r2SCANh predicts that La8Ti7IrNb7MoO48 (space group P1) has a formation energy of -3.27 eV per atom.